First-principles data

r2SCAN meta-GGA predicts that TaCa2N3 in #12 has a density of 6.530 g/cm³, a mean distance to the nearest neighbour of 2.214 Å, a lattice constant a of 5.672 Å, a lattice constant b of 9.818 Å, a lattice constant c of 5.859 Å and a β of the conventional cell of 109.1 °.
DFT (PBEsol) gives InFe6Si in #187 a density of 8.233 g/cm³, a mean distance to the nearest neighbour of 2.482 Å, a lattice constant a of 5.184 Å, a lattice constant c of 4.143 Å and a mean distance from the In site to its 12 nearest neighbours of 2.610 Å.
r2SCAN meta-GGA predicts that Pt4MoNb5 in #123 has a density of 13.28 g/cm³, a mean distance to the nearest neighbour of 2.786 Å, a lattice constant a of 3.437 Å, a lattice constant c of 14.20 Å and a mean distance from the Pt site to its 14 nearest neighbours of 2.989 Å.
r2SCAN+D3(BJ) predicts that VZrHfTe6 in #8 (spins alternating (001) planes) has a density of 6.892 g/cm³ and a mean distance to the nearest neighbour of 2.820 Å.
r2SCAN meta-GGA gives RuNi7Si8 in Cm a density of 6.285 g/cm³, a mean distance to the nearest neighbour of 2.291 Å, a lattice constant a of 11.66 Å, a lattice constant b of 6.313 Å, a lattice constant c of 5.289 Å and a β of the conventional cell of 90.13 °.
DFT (PBEsol) predicts that AlAuMg2Te4 in #121 has a density of 5.193 g/cm³, a mean distance to the nearest neighbour of 2.681 Å, a lattice constant a of 6.319 Å, a lattice constant c of 12.54 Å and a mean distance from the Au site to its 4 nearest neighbours of 2.740 Å.
DFT (PBEsol) gives MoZnSe4 in #13 a density of 6.123 g/cm³, a mean distance to the nearest neighbour of 2.432 Å, a lattice constant a of 5.546 Å, a lattice constant b of 7.560 Å, a lattice constant c of 6.173 Å and a β of the conventional cell of 90.35 °.
DFT (PBEsol) gives CrNbTi2C3 in #8 a density of 5.969 g/cm³, a mean distance to the nearest neighbour of 2.037 Å, a lattice constant a of 9.960 Å, a lattice constant b of 3.039 Å, a lattice constant c of 5.202 Å and a β of the conventional cell of 102.2 °.